Computed values

According to r²SCAN+rVV10, Bi on Te's site in Mg3CdTe4 (P-43m) (an ordered alloy) (remark: the spin is unsure) has a μ_Bi in the PAW sphere at defect charge state q = +1 of 0.86 Bohr magnetons and a μ_Bi in the PAW sphere at defect charge state q = 0 of 0.44 Bohr magnetons.